[r²SCAN+rVV10] GaEt3 adsorbed on bare Cu(100), coverage 0.99 per nm², intact (remark: partly dissociated, with a bond stretched by over 18%): shortest Ga_ads–Cu_surf bond distance = 2.48 Å, shortest C_ads–Cu_surf bond distance = 2.10 Å, largest-magnitude change in Ga-C bond length on adsorption (signed) = 0.400 Å, largest-magnitude change in C-H bond length on adsorption (signed) = 0.013 Å